Crystal & Space group & Theory & Formation enthalpy [eV/atom] \\
\hline
Pb3TlSrCs3 & P21/m & r2SCAN meta-GGA & -0.4 \\
CuMn2RbSb2 & I4/mmm & r²SCAN+rVV10 & -0.2 \\